With r2SCAN on r2SCAN+rVV10 geometries, we obtain for a surface Pt atom (bonded to H and 9 Pt, and to Si of the adsorbate; 0.2 Å above the adsorbate-free surface's top heavy atom) beside reacted SiHMe3 (split into C3H9Si (on Pt) and H (on Pt)) on uncovered (111) face of platinum (at a coverage of 0.94/nm²) (remark: other products may be lower) a ground-state Bader charge of Pt of -0.47 e and a Q_Bader of Pt (final state, incl. core-hole charge) of -0.34 e.
With r2SCAN, we obtain for platinum in place of an tungsten atom in amorphous W36Si14N50 (average over sites) (remark: a learned potential made the glass) a QTAIM charge of Pt of -0.64 e, a Bader region volume of the Pt atom of 19.8 Å³, a local moment on the Pt atom of 0 μ_B and a shortest Pt–X distance (X = any atom) of 2.19 Å.